MACE-MPA-0 (machine-learned potential) predicts that a neutral Pd-on-Y antisite defect (PdY) in Pd2PtSn3Y3 in #157 (vs. pure elements, 27 atoms/cell) has a formation energy of 2.2 eV.
r2SCAN predicts that a neutral In interstitial in CaIn2PbCl6 in R3 (30-atom cell, from the pure elements) has a formation energy of 1.1 eV.
r²SCAN+rVV10 predicts that a neutral N-site vacancy (VN) in InNZr4 in #10 (vs. pure elements, 24 atoms/cell) (remark: doubtful: it includes the strain energy of another functional's geometry) has a formation energy of 4.3 eV.
AM05 predicts that a neutral In-on-Te antisite defect (InTe) in In3Te3Y10 in #189 (vs. pure elements, 32 atoms/cell) (remark: doubtful: it includes the strain energy of another functional's geometry) has a formation energy of 1.5 eV.
r2SCAN gives a neutral native S interstitial (S(i)) in ordered Mg0.125Zn0.875S0.125Se0.875 in #8 (vs. pure elements, 32 atoms/cell) a formation energy of 1.8 eV.
optB88-vdW predicts that a neutral Hf-site vacancy (v(Hf)) (next to 3 Hf, 1 Mo and 12 V) in Hf3MoV8 in #8 (vs. pure elements, 36 atoms/cell) (remark: doubtful: it includes the strain energy of another functional's geometry) has a formation energy of 4.2 eV.
MACE-MPA-0 (machine-learned potential) predicts that a neutral Ge-site vacancy (VGe) in CuGeRh2 in #225 (vs. pure elements, 32 atoms/cell) has a formation energy of 3.2 eV.
HSE06 predicts that a neutral B interstitial in Zr5Rh2Pt in Fmmm (32-atom cell, from the pure elements) (remark: doubtful: it includes the strain energy of another functional's geometry) has a formation energy of -0.2 eV.
HSE06 gives a neutral C interstitial in CuMn2Ge2 in Pmma (30-atom cell, from the pure elements) (remark: doubtful: it includes the strain energy of another functional's geometry) a formation energy of 2.4 eV.
PBEsol gives a neutral native O interstitial (O(i)) in MnO2 in #58 (24-atom supercell, O-rich conditions) a formation energy of 3.1 eV.
LDA predicts that a neutral O-site vacancy (VO) (6-fold site) in Li2MgO4Ti in #119 (vs. pure elements, 40 atoms/cell) (remark: doubtful: it includes the strain energy of another functional's geometry) has a formation energy of 6.7 eV.
PBEsol predicts that a neutral Mg vacancy (next to 4 Mg and 12 Ni) in Mg3Ni8Sn in Cm (36-atom cell, from the pure elements) has a formation energy of 2.3 eV.
HSE06 gives a neutral Zr-site vacancy (VZr) (next to 6 N) in C3Ge2N3Zr8 in #164 (vs. pure elements, 48 atoms/cell) (remark: doubtful: it includes the strain energy of another functional's geometry) a formation energy of 3.4 eV.
r2SCAN gives a neutral Cu-on-Zn antisite defect (CuZn) in CuTi6Zn in #123 (vs. pure elements, 32 atoms/cell) a formation energy of 0.6 eV.
PET-OMat-S (machine-learned potential) gives a neutral P-on-Al antisite defect (PAl) (site 3 of 3) in ordered Ga0.25Al0.75As0.5P0.5 in #6 (vs. pure elements, 32 atoms/cell) a formation energy of 2.9 eV.
LDA gives a neutral Se-on-Bi antisite defect (SeBi) in Bi2Po2Se in #166 (vs. pure elements, 35 atoms/cell) (remark: doubtful: it includes the strain energy of another functional's geometry) a formation energy of 1.3 eV.
LDA gives a neutral Ti-site vacancy (v(Ti)) in Mo3TiV4 in #123 (vs. pure elements, 32 atoms/cell) (remark: doubtful: it includes the strain energy of another functional's geometry) a formation energy of 3.4 eV.
PBEsol gives a neutral native N interstitial (N(i)) in CaNPt in #131 (vs. pure elements, 24 atoms/cell) (remark: doubtful) a formation energy of 1.9 eV.
HSE06 predicts that a neutral Zn-on-Pd antisite defect (ZnPd) in PdZn3 in #139 (36-atom supercell, Zn-rich conditions) (remark: doubtful: it includes the strain energy of another functional's geometry) has a formation energy of 0.1 eV.
r²SCAN+SOC predicts that a neutral Zr-site vacancy (v(Zr)) in Mo2N6V3Zr in #156 (vs. pure elements, 48 atoms/cell) (remark: doubtful: it includes the strain energy of another functional's geometry) has a formation energy of 1.9 eV.
HSE06 gives a neutral O-site vacancy (VO) (next to 3 Si) in CdGa2O6Si in #164 (vs. pure elements, 40 atoms/cell) (remark: doubtful: it includes the strain energy of another functional's geometry) a formation energy of 6.2 eV.
TM gives a neutral Hf-on-W antisite defect (HfW) in HfSi2Ta2W in #42 (vs. pure elements, 36 atoms/cell) (remark: doubtful: it includes the strain energy of another functional's geometry) a formation energy of -1.0 eV.
SevenNet-l3i5 (machine-learned potential) gives a neutral Sc vacancy in Sc2Co6B in Fm-3m (36-atom cell, from the pure elements) a formation energy of 3.1 eV.
HSE06 gives a neutral P-on-Na antisite in Na2TlPS4 in I-42m (32-atom cell, from the pure elements) (remark: doubtful: it includes the strain energy of another functional's geometry) a formation energy of 4.7 eV.
r²SCAN+SOC predicts that a neutral C-site vacancy (VC) (site 5 of 6) in C6Nb2Si3W in #156 (vs. pure elements, 48 atoms/cell) (remark: doubtful: it includes the strain energy of another functional's geometry) has a formation energy of 1.0 eV.
r2SCAN predicts that a neutral vanadium-site vacancy (v(V)) in GaMnV in #107 (vs. pure elements, 27 atoms/cell) has a formation energy of 1.8 eV.
HSE06 predicts that a neutral Cu-site vacancy (VCu) (site 3 of 3) in Cu3Pt in #12 (32-atom supercell, Cu-rich conditions) (remark: doubtful: it includes the strain energy of another functional's geometry) has a formation energy of 1.4 eV.
PBEsol predicts that a neutral Se-site vacancy (VSe) (site 3 of 4) in ordered Cd0.2Hg0.8S0.2Se0.8 in #44 (vs. pure elements, 30 atoms/cell) has a formation energy of 1.9 eV.
SevenNet-0 (machine-learned potential) gives a neutral Ge-site vacancy (VGe) (4-fold site) in Ge5Nb4Pt5 in #1 (vs. pure elements, 28 atoms/cell) a formation energy of 2.6 eV.
PET-OMat-S (machine-learned potential) predicts that a neutral Pd-on-Cu antisite defect (PdCu) in CuPdSc in #63 (vs. pure elements, 36 atoms/cell) has a formation energy of -0.7 eV.
PET-MAD-S 1.6 (machine-learned potential) gives a neutral Hf-site vacancy (VHf) (site 2 of 2) in ordered Sc1.5In0.5HfN3 in #6 (vs. pure elements, 24 atoms/cell) a formation energy of 3.2 eV.
BEEF-vdW predicts that a neutral Ga-on-P antisite defect (GaP) in Ca4GaP in #123 (vs. pure elements, 24 atoms/cell) (remark: doubtful: it includes the strain energy of another functional's geometry) has a formation energy of 2.6 eV.